First-principles data

Compound; Case; Functional; Remark; Result
NH3-facilitated water attack on cluster-modeled SiO2 (SiF3-OSi(OH)3) with Si-O bond rupture in an aqueous medium; 3 further explicit waters, etchant at 1 mol/L, associative path; PBE0-D3(BJ)/SMD//B3LYP-D4; this method missed its lab check; "Gibbs free energy barrier at 25 °C (largest rise from the reactants or any preceding minimum) 63.1 kJ mol⁻¹; log10(k_Eyring/s⁻¹) per bond at 25 °C with 1 mol/L etchant 1.7"
interstitially incorporated K in amorphous Ta4N5; relaxed from the largest voids, mean over sites; r2SCAN meta-GGA; "this method missed its lab check; a learned potential made the glass; single hops understate the barrier to diffusion"; "single-hop diffusion barrier, easiest hop 3.72 eV; insertion energy at the transition state of the easiest hop, with respect to bulk K 4.67 eV"
splitting of chemisorbed (CH3)3CNH2 into adsorbed (CH3)3CNH and a hydrogen adatom on Si-terminated WSi2(112) with the tetragonal structure; -; rev-vdW-DF2; this method missed its lab check; "reaction barrier measured from the adsorbed reactant 1.00 eV; transition-state energy relative to the gas-phase reactant -0.41 eV"
Ce/Ag(111) (single adatom); -; r2SCAN+rVV10; -; "nearest-neighbour distance to Ag at the preferred adsorption site 2.94 Å; height above the topmost atom of the clean surface at the most stable adsorption site 2.30 Å; Bader charge q in the most favorable site 1.34 e; absolute Hirshfeld spin moment of the adatom at its most stable site 1.73 μB"
Sm-doped monoclinic ZrO2 (P21/c) with Sm on 18.8% of cation sites and charge-compensating vacancies on 4.69% of O sites; stress-free, one quasi-random Zr26Sm6O61 cell; GGA-PBEsol; "not checked against measurements; the polar phase is strongly distorted"; E − E_Pca2_1 -4.7 meV per formula unit
180° ferroelectric domain wall parallel to (110) in the polar orthorhombic (Pca2_1) phase of Hf0.5Zr0.5O2; with the tetragonal pattern reversed and the polar layers in register, cations ordered in planes that alternate along a; r2SCAN meta-GGA; not checked against measurements; "domain-wall energy 161.1 mJ/m²; wall-migration energy barrier for a single step of the entire wall, with O moving across the cation plane 65.6 mJ/m²; wall polarization change ΔP, with oxygen crossing the cation layer 137.1 μC/cm²"
gas-phase electron-impact dissociative ionization e + TiH2Cl → TiHCl⁺ + H + 2e; -; r2SCAN-D4//ωB97X-D3(BJ); not checked against measurements; thermochemical reaction threshold ΔE(0 K) 10.27 eV
Mo(NtBu)2(NMe2)2 adsorbed on Mo(110), with half a layer of O in threefold hollows (2×1); coverage 0.55 per nm², intact; vdW-DF2; not checked against measurements; energy of adsorption, negative when adsorption is favorable -1.43 eV
gaseous Rh(allyl)2; name: bis(allyl)rhodium; binary-encounter-Bethe (BEB) theory on Hartree-Fock orbitals with an ωB97M-V threshold; "not checked against measurements; its ionization threshold is unsure; Hartree-Fock's electronic state may differ from DFT's"; "total electron-impact ionization cross section at the peak 20.2 Å²; electron energy at the peak of the ionisation cross section 75 eV"
tetragonal rutile stannic oxide; Sn vacancy, charge -4, no free-carrier scattering, averaged over directions; PBEsol (partly with r2SCAN force constants) + T-matrix and Boltzmann transport; "the same calculation in r2SCAN missed its lab check on dopants that give free carriers; the defect's scattering is probably a little low; the change in the bonds probably reaches beyond the atoms calculated; a lower structure may have been missed; this charge state may not be the stable one"; "lattice heat conductivity for 1 × 10¹⁷ defects per cubic centimetre at 300 K 38.3 W/m·K; lattice thermal conductivity at 300 K for a defect concentration of 1 × 10¹⁸ cm⁻³ 37.8 W/m·K; lattice heat conductivity for 1 × 10¹⁹ defects per cubic centimeter at 300 K 34.0 W/m·K; κ_L at 300 K with 1 × 10²⁰ defects/cm³ 20.0 W/m·K; lattice thermal conductivity at 300 K for a defect concentration of 1 × 10²¹ cm⁻³ 7.12 W/m·K"
amorphous ternary oxide containing gallium and zinc in a mole ratio of 5 to 1; "O atom (bonded to 3 Ga; 2.66 Å from the defect) at an O vacancy holding two H (charge 0; as two H on metals; the missing O was bonded to 3 Ga; nearest metals Ga at 1.6 Å, Ga at 2.0 Å, Ga at 2.1 Å, Ga at 3.5 Å and Ga at 3.5 Å)"; HSE06 on r2SCAN geometries; "such values missed their lab check; a learned potential made the glass"; ¹⁷O quadrupole coupling C_Q (eQV_zz/h) 4.45 MHz
Si–O bond cleavage in Si(OSiH3)F2-OSiH3 (SiO2 cluster model) by OH⁻ and N(CH3)4⁺ in aqueous solution; 3 further explicit waters, etchant at 1 mol/L, its parts already together, associative path; B3LYP-D4/C-PCM; this method missed its lab check; ΔG(lower → upper point) at T = 25 °C using the barrier-determining pair from ωB97M-V 59.4 kJ mol⁻¹